Y2NiPdSi (Cm) by MS-B86bl (remark: doubtful: it includes the strain energy of another functional's geometry) => enthalpy of mixing ΔH_mix from the Immm end members Y2Ni2Si and Y2Pd2Si 1.565 meV atom⁻¹